First-principles data

crystal & case & functional & result \\
\hline
second transition state in the aqueous cleavage of the Ge-N bond of GeF3-NHGe(OH)3 (a cluster model of the oxidised surface of a nitride of Ge) by F⁻ & 3 further explicit waters, etchant at 1 mol/L, associative path; at this point: Ge-O forms & B3LYP-D4/C-PCM & Ge-N distance (bond to the leaving group) 1.825 Å; magnitude of the imaginary frequency 89 cm-1; Ge-O distance (forming bond) 2.957 Å; angle between the forming bond and the bond to the leaving group 79 degrees \\
the first intermediate in the aqueous cleavage of the Ge-N bond of GeF3-NH2 (a cluster model of the oxidised surface of a nitride of Ge) by H2O2 (keeping its O-O bond) & 3 further explicit waters, etchant at 1 mol/L, associative path; at this point: adduct & B3LYP-D4/C-PCM & Ge-N distance (bond to the leaving group) 1.817 Å; Ge-O distance (new bond) 2.057 Å; angle between the new bond and the bond to the leaving group 91 degrees \\